Calculated properties

NbRu5NiAl5 (space group I-4m2), neutral ruthenium vacancy (next to 6 Al, 2 Nb and 6 Ru), 24-atom cell by DFT-r2SCAN => density of states N(E) averaged over approximately EF ± 0.4 eV 0.342 states/eV per atom
Hf4ZrCu (space group P4/mmm), titanium at the zirconium position, 1 in 4 by AM05 => density of states N(E) averaged over approximately EF ± 0.4 eV 1.088 states/eV per atom
Y2RhAl8 (space group P4/mmm), Zn substituting for Al (site 3 of 3), 6.25% Zn by DFT-r2SCAN => density of states N(E) averaged over approximately EF ± 0.4 eV 0.285 states/eV per atom
Ti3Sn (space group Pm-3m), molybdenum at the tin position, 1 in 8 by DFT-PBEsol => density of states N(E) averaged over approximately EF ± 0.4 eV 1.324 states/eV per atom